intermetallic Zr$_{2}$RhAuSn$_{2}$ (R3m) by DFT (PBEsol) → ρ$_{calc}$ 9.331 g cm⁻³, average nearest-neighbor distance 2.691 Å, a 4.494 Å, unit cell dimension c 21.97 Å, mean Rh-site bond distance (CN = 8) 2.707 Å
CdZnSeTe (R3m), under uniaxial strain of +1.5% in the [1-100] direction by PET-MAD-S 1.6 (machine-learned potential) → strain energy 0.979 meV/atom, σ (uniaxial, tension positive) 0.760 GPa
Mn$_{3}$Se$_{2}$Te (P3m1) by DFT (PBEsol) → DOS near E$_{F}$ (about ±0.4 eV) 0.720 states/eV per atom, spin polarization around the Fermi energy 0.59 %, largest on-site spin moment 4.016 μ_B
K2Cd3Ga3 (R3m) by PBE+D3 (remark: doubtful: it includes the strain energy of another functional's geometry) → formation energy 0.05 eV per atom
BiSb$_{3}$S$_{6}$, two-dimensional crystal, same cell size and shape as BiSb$_{3}$Se$_{6}$ by HSE06@PBE → computed band gap 1.09 eV
LuTiGe (P4/nmm) by DFT (r2SCAN) → DOS near E$_{F}$ (about ±0.2 eV) 0.717 states/eV per atom
CuAgAl2Se4 (I-4), -1% biaxial strain in the (001) plane by PBE0 → computed direct band gap 2.896 eV
indium aluminum phosphide (InAlP$_{2}$) (P-4m2) by DFT (PBEsol) → lowest ω$_{opt}$(Γ) (< 0 if imaginary) 96.49 cm^-1, mean high-frequency relative permittivity 9.542